Calculated properties

Compound  Space group  Method  Result
PdIr2F9  P321  r²SCAN  spontaneous magnetization 0.21 T; degree of spin polarisation at the Fermi energy -99 %
monoclinic Co2Rh3  C2/m, #12  r²SCAN  spontaneous magnetization 1.12 T; degree of spin polarisation at the Fermi energy -21 %
orthorhombic VMn2Pd5  Pbam, #55  r²SCAN  spontaneous magnetization 0.64 T; degree of spin polarisation at the Fermi energy -60 %
trigonal LiNpBe2H8  P-3m1, #164  r²SCAN  spontaneous magnetization 0.40 T
orthorhombic PuI3  Cmcm, #63  r2SCAN+rVV10  spontaneous magnetization 0.39 T